Calculated properties

When LiCuIn2Te4 (space group I-4) (+2% biaxial strain in the (001) plane) is calculated with PET-MAD-S 1.6 (machine-learned potential), the strain energy per atom is 2.972 meV/atom and the average of the two in-plane principal stresses (tension taken as positive) is 0.747 GPa.

We ran MACE-MPA-0 (machine-learned potential) on NiSi2 (space group Fm-3m) (-1.2% uniaxial strain along [001]) and found that its strain energy per atom is 0.707 meV/atom and its uniaxial stress (tension positive) is -1.391 GPa.

When Ag2NiSn (space group P4/nmm) (+1% biaxial strain in the (110) plane) is calculated with PET-MAD-S 1.6 (machine-learned potential), the strain energy per atom is 0.713 meV/atom and the average of the two in-plane principal stresses (tension taken as positive) is 0.718 GPa.

We ran MACE-MPA-0+D3(BJ) (machine-learned potential) on Sc2InN3 (space group I4/mmm, tetragonal) (uniaxial strain ∥ [110]: +1.5%, transverse dimensions constant) and found that its strain energy per atom is 2.679 meV/atom and its uniaxial stress (tension positive) is 4.730 GPa.

When In2GaYN4 (space group Pm, monoclinic) (-1% [001] uniaxial strain) is calculated with SevenNet-l3i5 (machine-learned potential), the strain energy per atom is 0.628 meV/atom and the uniaxial stress (tension positive) is -1.294 GPa.

We ran PET-OMAD-S+D3(BJ) (machine-learned potential) on Cd3AlGaSnO8 (space group Cm, monoclinic) (biaxially strained by +2% in the (010) plane, cell otherwise fixed) and found that its strain energy per atom is 10.79 meV/atom and its average of the two in-plane principal stresses (tension taken as positive) is 6.721 GPa.

We ran PBE+D3(BJ) on Au2WS4 (space group P-42m, tetragonal) (-3% [110] uniaxial strain) and found that its strain energy per atom is 3.080 meV/atom and its uniaxial stress (tension positive) is -1.313 GPa.

We ran PW91 on a 2D sheet of PtPdSe2S2 (ε = +1.5% along the shortest lattice translation, zero transverse strain) and found that its strain energy per atom is 1.890 meV/atom and its uniaxial stress (tension positive) is 0.736 N/m.

We ran DFT (LDA) on ScIn4GaN6 (space group P3m1) (+1.5% biaxial strain in the (0001) plane, other dimensions held) and found that its strain energy per atom is 6.536 meV/atom and its average of the two in-plane principal stresses (tension taken as positive) is 5.022 GPa.

We ran MACE-MPA-0 (machine-learned potential) on In3Al2P5 (space group R3m, rhombohedral) (+2.4% [0001] uniaxial strain) and found that its strain energy per atom is 5.057 meV/atom and its uniaxial stress (tension positive) is 2.797 GPa.

When Sn3GeO8 (space group Immm, orthorhombic) (ε_biax = +0.5% in the (100) plane) is calculated with rigid-ion Morse (force field), the strain energy per atom is 0.749 meV/atom and the average of the two in-plane principal stresses (tension taken as positive) is 2.115 GPa.

We ran PET-OMat-S (machine-learned potential) on KBe2BO3F2 (space group R-3c, rhombohedral) (+1.2% [0001] uniaxial strain) and found that its strain energy per atom is 0.153 meV/atom and its uniaxial stress (tension positive) is 0.336 GPa.